Calculated properties

Within r²SCAN, Co$_{4}$Nb$_{4}$Si$_{7}$ in I4/mmm, #139 is found to have a calculated density of 6.92 g cm⁻³, a formation energy ΔE$_{cp}$ relative to the most competing phases of -38 meV atom⁻¹, a cohesive energy E$_{c}$ of 5.79 eV/atom and a DOS(E$_{F}$) of 0.50 per eV per atom.
Zr$_{3}$NaN$_{4}$ in Pm$\bar{3}$m, #221 was studied in r²SCAN, where its calculated density equals 6.17 g cm⁻³, its formation energy ΔE$_{cp}$ relative to the most competing phases equals 113 meV atom⁻¹, its cohesive energy E$_{c}$ equals 6.24 eV/atom and its DOS(E$_{F}$) equals 0.13 per eV per atom.
In$_{2}$CaO$_{4}$ in Fd$\bar{3}$m, #227 was studied in r2SCAN+U, where its calculated density equals 5.55 g cm⁻³ and its formation energy ΔE$_{cp}$ relative to the most competing phases equals 16 meV atom⁻¹.
Gd2ZrO5 in P21/c was studied in r²SCAN, where its calculated density equals 7.28 g cm⁻³ and its cohesive energy E$_{c}$ equals 7.21 eV/atom.
A15 Nb3Pt in Pm-3n was studied in r²SCAN, where its calculated density equals 11.38 g cm⁻³, its formation energy ΔE$_{cp}$ relative to the most competing phases equals -15 meV atom⁻¹, its cohesive energy E$_{c}$ equals 6.70 eV/atom and its DOS(E$_{F}$) equals 1.36 per eV per atom. Measurements on it find a density of 11.5 g/cm³.
Within r2SCAN+U, V$_{4}$Zn$_{3}$NaO$_{12}$ in R$\bar{3}$, #148 is found to have a calculated density of 5.23 g cm⁻³ and a formation energy ΔE$_{cp}$ relative to the most competing phases of 86 meV atom⁻¹.
Ag$_{3}$Li$_{13}$ in Pm$\bar{3}$m, #221 was studied in r²SCAN, where its calculated density equals 2.45 g cm⁻³, its formation energy ΔE$_{cp}$ relative to the most competing phases equals 7 meV atom⁻¹, its cohesive energy E$_{c}$ equals 1.90 eV/atom and its DOS(E$_{F}$) equals 0.36 per eV per atom.
GaRa$_{3}$ in P6$_{3}$/m, #176 was studied in r²SCAN, where its calculated density equals 6.18 g cm⁻³, its formation energy ΔE$_{cp}$ relative to the most competing phases equals 44 meV atom⁻¹, its cohesive energy E$_{c}$ equals 1.95 eV/atom and its DOS(E$_{F}$) equals 0.55 per eV per atom.
Within r2SCAN+rVV10, Be$_{2}$CaP$_{2}$ in P$\bar{3}$m1, #164 is found to have a calculated density of 2.50 g cm⁻³, a formation energy ΔE$_{cp}$ relative to the most competing phases of -125 meV atom⁻¹ and a cohesive energy E$_{c}$ of 4.29 eV/atom.
Al$_{4}$CaO$_{7}$ in C2/c, #15 was studied in r²SCAN, where its calculated density equals 2.90 g cm⁻³, its formation energy ΔE$_{cp}$ relative to the most competing phases equals 3 meV atom⁻¹ and its cohesive energy E$_{c}$ equals 6.34 eV/atom. When it is measured, the density is 2.91 g/cm³ (printed as relative density).
Zn$_{4}$TeSe$_{2}$S in I$\bar{4}$2m, #121 was studied in r²SCAN, where its calculated density equals 5.17 g cm⁻³, its formation energy ΔE$_{cp}$ relative to the most competing phases equals 22 meV atom⁻¹ and its cohesive energy E$_{c}$ equals 2.81 eV/atom.
P2O5 in Fdd2 was studied in r²SCAN, where its calculated density equals 2.66 g cm⁻³, its formation energy ΔE$_{cp}$ relative to the most competing phases equals 7 meV atom⁻¹ and its cohesive energy E$_{c}$ equals 5.11 eV/atom. In experiments on P2O5 (Fdd2), the density is 2.7 g/cm³ (orthorhombic). In experiments on P4O10 (phase not stated), the cohesive energy is 6734.3 kJ/mol, or 4.9855 eV per atom (enthalpy of atomisation at 298.15 K).
Within r2SCAN+U, MoNpBa$_{2}$O$_{6}$ in I4/m, #87 is found to have a calculated density of 7.67 g cm⁻³ and a formation energy ΔE$_{cp}$ relative to the most competing phases of -4 meV atom⁻¹.
Mo$_{2}$C in P$\bar{3}$1m, #162 was studied in r²SCAN, where its calculated density equals 9.07 g cm⁻³, its formation energy ΔE$_{cp}$ relative to the most competing phases equals 19 meV atom⁻¹, its cohesive energy E$_{c}$ equals 6.41 eV/atom and its DOS(E$_{F}$) equals 0.64 per eV per atom. Experimentally, Mo2C (β, P63/mmc) has a density of 9.2 g/cm³ (theoretical density). Experimentally, Mo2C (β, hexagonal, P63/mmc) has a cohesive energy of 7.18 eV per atom (atomization energy from thermochemical data at 298 K).
KSrP in Pnma was studied in r²SCAN, where its calculated density equals 2.73 g cm⁻³, its formation energy ΔE$_{cp}$ relative to the most competing phases equals -57 meV atom⁻¹ and its cohesive energy E$_{c}$ equals 2.93 eV/atom.
Within r2SCAN+U, CuV4O11 in Cm is found to have a calculated density of 3.99 g cm⁻³ and a formation energy ΔE$_{cp}$ relative to the most competing phases of 32 meV atom⁻¹.
Within r²SCAN, Li2IrIn in F-43m is found to have a calculated density of 8.67 g cm⁻³, a formation energy ΔE$_{cp}$ relative to the most competing phases of 36 meV atom⁻¹, a cohesive energy E$_{c}$ of 3.49 eV/atom and a DOS(E$_{F}$) of 0.29 per eV per atom.
BaTm2NiO5 in Pnma was studied in r²SCAN, where its calculated density equals 8.67 g cm⁻³ and its formation energy ΔE$_{cp}$ relative to the most competing phases equals 2 meV atom⁻¹.
Within r²SCAN, Ga$_{2}$Si$_{2}$O$_{7}$ in C2/c, #15 is found to have a calculated density of 4.21 g cm⁻³, a formation energy ΔE$_{cp}$ relative to the most competing phases of 27 meV atom⁻¹ and a cohesive energy E$_{c}$ of 5.74 eV/atom.
Within r²SCAN, Al$_{3}$Fe$_{5}$ in Im$\bar{3}$m, #229 is found to have a calculated density of 5.99 g cm⁻³, a formation energy ΔE$_{cp}$ relative to the most competing phases of 101 meV atom⁻¹, a cohesive energy E$_{c}$ of 4.39 eV/atom and a DOS(E$_{F}$) of 0.78 per eV per atom.
Zn$_{2}$Si$_{2}$As$_{3}$P in C2, #5 was studied in r²SCAN, where its calculated density equals 4.42 g cm⁻³, its formation energy ΔE$_{cp}$ relative to the most competing phases equals 4 meV atom⁻¹ and its cohesive energy E$_{c}$ equals 3.34 eV/atom.
RbSH in P2$_{1}$/m, #11 was studied in r2SCAN+rVV10, where its calculated density equals 2.56 g cm⁻³, its formation energy ΔE$_{cp}$ relative to the most competing phases equals 13 meV atom⁻¹ and its cohesive energy E$_{c}$ equals 3.00 eV/atom.
Within HSE, Zn$_{3}$NdP$_{3}$ in P6$_{3}$/mmc, #194 is found to have a calculated density of 5.06 g cm⁻³ and a formation energy ΔE$_{cp}$ relative to the most competing phases of -22 meV atom⁻¹.
Within r2SCAN+rVV10, HoPrTe$_{2}$ in R3m, #160 is found to have a calculated density of 7.62 g cm⁻³, a formation energy ΔE$_{cp}$ relative to the most competing phases of -15 meV atom⁻¹ and a DOS(E$_{F}$) of 0.27 per eV per atom.
Within r²SCAN, W$_{3}$TiP$_{4}$ in Pm, #6 is found to have a calculated density of 10.16 g cm⁻³, a formation energy ΔE$_{cp}$ relative to the most competing phases of 34 meV atom⁻¹, a cohesive energy E$_{c}$ of 5.88 eV/atom and a DOS(E$_{F}$) of 0.51 per eV per atom.
Within r²SCAN, ZrBa$_{4}$N$_{4}$ in P$\bar{1}$, #2 is found to have a calculated density of 5.69 g cm⁻³, a formation energy ΔE$_{cp}$ relative to the most competing phases of 20 meV atom⁻¹ and a cohesive energy E$_{c}$ of 4.68 eV/atom.
Within r2SCAN+U, inverse spinel MgGa2O4 in Imma is found to have a calculated density of 5.35 g cm⁻³ and a formation energy ΔE$_{cp}$ relative to the most competing phases of 6 meV atom⁻¹. Measurements on MgGa2O4 (spinel, Fd-3m) find a density of 5.317 g/cm³ (single crystal, X-ray density).
Within r²SCAN, Bi5Ru2O12 in C2/m is found to have a calculated density of 8.73 g cm⁻³ and a cohesive energy E$_{c}$ of 4.29 eV/atom.
Within r²SCAN, BiGdSr$_{2}$O$_{6}$ in P2$_{1}$/c, #14 is found to have a calculated density of 6.99 g cm⁻³, a formation energy ΔE$_{cp}$ relative to the most competing phases of -41 meV atom⁻¹ and a cohesive energy E$_{c}$ of 5.30 eV/atom.
Within r²SCAN, BeSiAsP in I212121 is found to have a calculated density of 3.34 g cm⁻³, a formation energy ΔE$_{cp}$ relative to the most competing phases of 8 meV atom⁻¹ and a cohesive energy E$_{c}$ of 4.05 eV/atom.
Pr4Te3Se in R-3m was studied in r2SCAN+rVV10, where its calculated density equals 6.81 g cm⁻³, its formation energy ΔE$_{cp}$ relative to the most competing phases equals 8 meV atom⁻¹ and its DOS(E$_{F}$) equals 0.44 per eV per atom.
half-Heusler SnNiTh was studied in r²SCAN, where its calculated density equals 9.62 g cm⁻³, its formation energy ΔE$_{cp}$ relative to the most competing phases equals -109 meV atom⁻¹ and its cohesive energy E$_{c}$ equals 5.32 eV/atom.